Computed values

| formula | symmetry | system | theory | remark | result |
|---|---|---|---|---|---|
| clean wurtzite ZnO(10-10) | - | surface Zn atom (bonded to 3 O, and to Cl of the adsorbate; 0.1 Å above the adsorbate-free surface's top heavy atom) beside reacted SiMe3Cl (split into C3H9Si (on O) and Cl (on Zn)), coverage 0.75 per nm² | r2SCAN+rVV10 | other products may be lower | distance from Zn to its nearest bonded O neighbour 1.94 Å; longest Zn–O bond length 2.10 Å; Zn(surface)-Cl(adsorbate) bond distance 2.35 Å |
| TiSi2 | Cmcm | interstitial Au | optB86b-vdW on r2SCAN geometries | not checked against measurements | solution energy of Au relative to bulk Au 3.90 eV |
| copper dialuminide | I4/mcm | free-standing (110) slab, 3.11 nm thick,, 29 atomic layers, both faces Al-terminated and cut 1.35 Å above the next Al layer, with 4.9 N atoms/nm² adsorbed in an ordered layer on the top face | RPBE on rescaled r2SCAN geometries | this method missed its lab check on elements' work functions | average work function of the top and bottom surfaces 4.38 eV |
| O(2×2)/Ru(0001) surface with hcp-site O at 1/4 ML coverage | - | surface Ru atom (bonded to O and 9 Ru, and to O of the adsorbate; 1.1 Å below the adsorbate-free surface's top heavy atom) beside the adsorbed product of the step MeOH → OMe* + H* (MeOH dissociates at a bond to H), coverage 0.99 per nm² | RPBE ΔSCF on r2SCAN+rVV10 geometries | the product may have lower forms | Ru 3d5/2 core-level binding energy relative to EF (calibrated against one experimental peak) 280.24 eV; ruthenium 3d5/2 core-electron binding energy shift (ΔCEBE) from the same level in the substrate 0.25 eV |
| Ge (Fd-3m) substitutionally doped with 1.4×10²¹ cm⁻³ Be (3.12 at.%) | - | periodic array of neutral dopants, at the undoped r2SCAN lattice, no spin-orbit coupling, conduction band edge taken at L | DFT (r2SCAN) | not checked against measurements | Γ-valley energy relative to the conduction band minimum in the undoped host -0.062 eV; change in Γ-valley energy upon doping, measured from the conduction band edge 0.097 eV; undoped-host conduction valley offset from the CBM at 0.81 along Γ→X 0.346 eV; doping-induced change in the Δ-valley energy (k = 0.81 ΓX) relative to the conduction band edge -0.049 eV |
| O-site N with added H close to the a-HfO2/a-In2O3 interface | - | 0.6 Å into the amorphous In2O3 from interface 1 | HISS | one site in one model; a metastable level in HSE06; the glass itself may hold the carrier; the passivant doesn't stay bonded at the defect; includes a wider rearrangement of the stack; its depth differs with its charge; the same calculation in HSE06 missed its lab check | +2/+1 trap level above the valence band edge of amorphous In2O3 2.45 eV |
| near-interface In vacancy at Al2O3 on In-terminated InP(001) | - | 0.2 Å into the InP from interface 1, the upper cation-terminated (001) face of InP against Al2O3, at a site bonded to 3 O + 2 P | hybrid DFT (HSE06) | one site in one model; the defect moves or rebonds away from this site; this method missed its lab check | A_iso(P-31) at the site of maximum spin density, q = +2 1381.6 MHz |
| amorphous multicomponent oxide with In, Ga and Zn cations in a mole ratio of 1:4:1 | - | Zn atom (bonded to 4 O; to 5 O without the defect; 2.20 Å from the defect) at an O vacancy (charge 0; the missing O was bonded to 1 In, 1 Ga and 1 Zn; nearest metals Ga at 1.5 Å, In at 1.6 Å, Zn at 2.2 Å, Ga at 3.3 Å and Ga at 3.6 Å) | HSE06 on r2SCAN geometries | such values missed their lab check; a learned potential made the glass | zinc-67 quadrupolar coupling C_Q -10.1 MHz |
| rearranged form of amorphous SiO2 with F | - | one impact of a neutral 25 eV Xe atom, incident along the normal, aimed at a point 0.1 Å from the highest Si atom, on a line that passes 0.89 Å from F 0.8 Å above the top and 0.10 Å from Si 0.4 Å below the top, slab at 0 K | r2SCAN molecular dynamics | the total energy wasn't well conserved; one trajectory, not a mean; a learned potential made the glass | largest recoil energy imparted to any one oxygen atom of the target 1.29 eV; largest recoil energy imparted to any one silicon atom of the target 2.92 eV; largest recoil energy imparted to any one fluorine atom of the target 5.62 eV |
| hydroxylated m-HfO2(-111), OH_t = 2.3 nm⁻² and OH_br = 2.3 nm⁻² (t = terminal, br = bridging) | - | reaction O-H* + O-Hf(OtBu)3* → (O)2Hf(OtBu)2* + tBuOH (later ligand exchange; following O-H* + Hf(OtBu)4 → O-Hf(OtBu)3* + tBuOH; the grafted Hf is bonded to two O of the surface), 1.31 nm² cell | RPBE//r2SCAN+rVV10 | not checked against measurements; may be largely strain; other bonds change too | reaction energy with products at infinite separation 0.57 eV; E_des of the gaseous product -0.55 eV |
| amorphous multicomponent oxide with In, Ga and Zn cations in a mole ratio of 1:3:6 | - | Zn atom (bonded to 4 O; 3.63 Å from the defect) at an O vacancy (charge 0; the missing O was bonded to 4 Zn; nearest metals Zn at 1.6 Å, Zn at 1.8 Å, Zn at 1.8 Å, Zn at 2.9 Å and Zn at 3.1 Å) | DFT (r2SCAN) | such values missed their lab check; a learned potential made the glass | zinc-67 quadrupolar coupling C_Q -27.8 MHz; electric field gradient asymmetry parameter 0.53 |
| gaseous Sn(SiCl2CH3)(CH3)3 | - | - | ωB97X-D3(BJ) | - | molecular dipole moment 2.58 D |
| amorphous multicomponent oxide with In, Ga and Zn cations in a mole ratio of 2:3:1 | - | O atom (bonded to 3 In and 1 Ga; 3.11 Å from the defect) at an O vacancy holding one H (charge +1; as H on metal; the missing O was bonded to 1 In, 1 Ga and 1 Zn; nearest metals In at 1.7 Å, Zn at 2.1 Å, Ga at 2.4 Å, In at 3.2 Å and In at 3.4 Å) | HSE06 on r2SCAN geometries | such values missed their lab check; a learned potential made the glass; includes a lasting rearrangement of the glass; the sign means little, as η is near 1 | ¹⁷O quadrupolar coupling constant C_Q -2.53 MHz |
| H-covered AlN(0001) | - | neutral P atom on N's site, H on three top atoms in four, 1.00 nm² cell | RPBE//r2SCAN+rVV10 | r2SCAN+rVV10 missed its lab check; includes a rearrangement of the surface | segregation energy from the sixth atomic layer to the second atomic layer (negative if favourable) -1.95 eV |
| dissociative (e,2e) reaction of gas-phase La(OAc)3 leading to neutral La(OAc)2 and structurally rearranged OAc⁺ | - | - | r2SCAN-D4//ωB97X-D3(BJ) | not checked against measurements | thermodynamic threshold energy at 0 K 13.55 eV |
| clean c-TaN(100) with a distorted structure | - | C atom (bonded to H, N and 2 C; one of 2 alike) of intact adsorbed SiH3(NiPr2), coverage 0.65 per nm² | r2SCAN ΔSCF on r2SCAN+rVV10 geometries | not checked against measurements; the thin slab distorts; the surface is metastable, as it has a lower form; the slab is probably too thin, so it may be 0.4 eV off; at best metastable, as a reacted form is lower; the hole is probably overscreened in this small cell | core-level C 1s binding-energy shift (relative to C bonded to H, N and 2 C in gaseous SiH3(NiPr2), after adding the adsorbate-free surface's work function) -1.46 eV; final-state (screening) part of the C 1s shift (relative to C bonded to H, N and 2 C in gaseous SiH3(NiPr2), after adding the adsorbate-free surface's work function) -1.70 eV |
| reaction Ir(hfac)(CO)2(g) + 1/4 CH3OH(g) → Ir(s) + Hhfac(g) + 9/4 CO(g) | - | Hhfac: hexafluoroacetylacetone (enol), hfac: hexafluoroacetylacetonate | optB88-vdW//rev-vdW-DF2 | this method missed its lab check, putting depositions too far uphill | electronic contribution to the reaction energy 1.57 eV; ΔG_rxn (200 °C, each gas at 1 bar) -0.05 eV; ΔG_rxn (300 °C, each gas at 1 bar) -0.35 eV; ΔG_rxn (400 °C, each gas at 1 bar) -0.65 eV |
| orthorhombic Hf0.5Zr0.5O2(100) on amorphous SiO2 | - | O atom (bonded to 1 Si at 1.60 Å and 1 Hf at 2.03 Å with an angle of 100°; 4.4 Å from the defect's centre; 0.7 Å into the amorphous SiO2 from the interface) at an O vacancy (charge 0; 0.6 Å into the amorphous SiO2 from the interface) in a stack | PBEsol ΔSCF on HSE06 geometries | atoms' shifts narrowly missed their lab check; one small model of the interface; the alloy is an ordered stand-in; includes a wider rearrangement of the stack | O 1s binding energy shift with respect to the same atom without the defect 0.01 eV; O 1s core-level shift in the initial-state approximation, with respect to the same atom in the absence of the defect 0.10 eV; final-state contribution to the O 1s core-level shift relative to the same atom without the defect -0.09 eV |
| amorphous Si3N4 with 4.3 NH2 and 4.3 NH per nm² | - | band of the bend of NH bonded to two Si (mixed with the antisymmetric Si-N stretch of NH bonded to two Si; the higher in wavenumber of 2 such; one mode per cell) at the reacting site before the step N-H* + Hf(NMe2)4 → N-Hf(NMe2)3* + HNMe2, 1.2 nm² cell | r2SCAN+rVV10 | one small patch, and a learned potential made the glass | relative contribution of the named vibration to the band 77 % |
| cubic yttrium oxide | Ia-3 | interstitial Si diffusion, path: the lowest for long-range travel, charge 0 | DFT-PBEsol | a rival form or path lies close; not checked against measurements | migration volume ΔVm = ∂Em/∂P 0.2 Å³; minimum ∂Em/∂ε_biax over orientations, (001) plane, tensile strain positive -42 meV/%; dE_m/dε for in-plane biaxial strain, (001) plane (ε > 0 in tension, max. over orientations) 49 meV/%; lowest (signed) strain coefficient of the migration energy among orientations, under uniaxial tension along [110] -43 meV/%; (∂Em/∂ε)_max over orientations, uniaxial stress along [110], tension positive 54 meV/% |
| F atom transfer from adsorbed PF2 to the Al-terminated NiAl(100) surface, leaving PF* | - | - | optB88-vdW//rev-vdW-DF2 | not checked against measurements; an adsorbate has partly split | ΔEr (each adsorbed species calculated separately) -1.00 eV |
| β-ZrF4(100) with one added ZrF4 unit | - | reaction Zr* + F* + H2(g) → ZrH* + HF(g) at the added Zr atom (originally bonded to 6 F), 1.54 nm² cell | r2SCAN+rVV10 | not checked against measurements | ΔE_uptake of the ligand 2.30 eV |
| diamond cubic Si | Fd-3m | Pt on Si's site next to Sn on Si's site, charge +1, spin 1/2, about Cs symmetry, nucleus: Pt with 3 Si at 2.34 to 2.35 Å and 1 Sn at 2.59 Å, part of the defect, 2.35 Å from the atom with the most spin | hybrid DFT (HSE06) | transition-metal guests' couplings missed their lab check; the orbital term is left out, and may be large | ¹⁹⁵Pt dipolar hyperfine constant A_dip (A∥ = A_iso + 2A_dip) 273 MHz |
| Ti2AlC | P6_3/mmc | MAX-phase structure, in tension along [10-10], other stresses relaxed | DFT (r2SCAN) | - | minimum eigenvalue of the acoustic tensor at 10% tensile strain 80.7 GPa; minimum eigenvalue of the acoustic tensor at 12.5% tensile strain 64.0 GPa |
| W on Ga's site with added H near the interface of amorphous SiO2 on β-Ga2O3(-201) | - | 2.6 Å into the β-Ga2O3 from interface 1 | DFT (r2SCAN) | one site in one model; shallow levels aren't counted; includes a wider rearrangement of the stack; its depth differs with its charge | stable defect charge with Fermi energy at the valence band top of β-Ga2O3 4 e; stable charge with the Fermi level at the CBM of β-Ga2O3 1 e |
| H in place of one Ti atom 4.2 Å below the TiN(100) surface | - | H sits at the side of the vacancy, whose formation is included | rev-vdW-DF2 | run without spin, though it may be magnetic | vertical position of H above the clean surface's outermost atoms -4.32 Å; H displacement from the ideal lattice site 0.99 Å; r(H–nearest N) 1.04 Å; net Bader charge of H 0.48 e; largest atomic displacement in the host lattice 0.09 Å |
| the aqueous cleavage of the Ta-O bond of TaO(OH)2-OTaO(OH)2 (a cluster model of Ta2O5) by H3PO4 | - | 4 further explicit waters, etchant at 1 mol/L, an alternative to the lowest path found, a path on which the metal first binds the new group | PBE0-D3(BJ)/SMD//B3LYP-D4 | this method missed its lab check; the vibrations don't confirm a saddle; the metal has fewer neighbors than in many solids, so may react far more easily than its film; the metal may hold too few waters; ωB97M-V's barriers on metals are below measured ones; forms with a further bridge, which can be much lower, were left out | Gibbs energy of activation at 25 °C taken as the largest increase from the reactants or any preceding minimum 57.3 kJ/mol |
| w-aluminum nitride | - | interstitial Ni, charge +1, 1 unpaired electron, no free-carrier scattering, 1e20 defects/cm³, averaged over directions | HSE06 (partly with r2SCAN force constants) + T-matrix and Boltzmann transport | the same calculation in r2SCAN missed its lab check on dopants that give free carriers; the defect's scattering is probably a little low; leaves out scattering by the defect's spin or reorientation | lattice thermal conductivity at room temperature with defect scattering from force-constant changes only (defect mass neglected) 123 W/m-K |
| GaP:Sn (F-43m, N_Sn = 7.7×10²⁰ cm⁻³, 3.12% of Ga sites) | - | periodic array of neutral dopants, at the undoped r2SCAN lattice, no spin-orbit coupling | HSE06 on r2SCAN geometries | not checked against measurements; the sampled k-points may miss some valleys | Fermi energy above the conduction band edge for jellium doping of the pure host to the same electron density 0.232 eV |
| monoclinic (P21/c) Hf0.25Zr0.75O2 with Ge on 3.12% of the cation sites | - | stress-free, one quasi-random Zr24Hf7GeO64 cell | HSE06 on r2SCAN+rVV10 geometries | not checked against measurements | offset of the highest occupied level from that of the polar Pca2_1 phase, aligned at the anions 0.05 eV; E_CBM − E_CBM(polar Pca21 phase), aligned at the anions -0.26 eV |
| amorphous multicomponent oxide with In, Ga and Zn cations in a mole ratio of 5:1:6 | - | Zn atom (bonded to 5 O at 2.01 to 2.38 Å), defect-free, quenched sample 6 | r2SCAN with semicore states | such values missed their lab check; a learned potential made the glass; the sign means little, as η is near 1 | zinc-67 quadrupolar coupling C_Q -23.8 MHz |
| platinum dialuminide | Fm-3m | Os replacing Al, rich limits set by the pure elements or spontaneous vacancies, ignoring other compounds | PBEsol on r2SCAN geometries | not checked against measurements | heat of solution of bulk osmium at the Pt-rich limit 1.47 eV; heat of solution of bulk osmium at the Al-rich limit 2.77 eV |